Simulation summary

[r2SCAN] Si2CN4 (Aea2), Pt on Si's site: nearest-neighbor Pt-N distance (charge state -1) = 2.02 Å, platinum displacement from the lattice site in the -1 charge state = 0.55 Å, nearest-neighbor Pt-N distance (charge state -2) = 2.06 Å, platinum displacement from the lattice site in the -2 charge state = 0.65 Å, nearest-neighbor Pt-N distance (charge state -3) = 2.03 Å, platinum displacement from the lattice site in the -3 charge state = 0.95 Å
[r2SCAN] Al7BN8 (Cm, #8), Pt interstitial, atomically ordered alloy: nearest-neighbor Pt-N distance (charge state +4) = 2.10 Å, nearest-neighbor Pt-N distance (charge state +2) = 1.82 Å, nearest-neighbor Pt-B distance (charge state +1) = 1.91 Å, nearest-neighbor Pt-B distance (charge state 0) = 1.89 Å, nearest-neighbor Pt-B distance (charge state -2) = 1.92 Å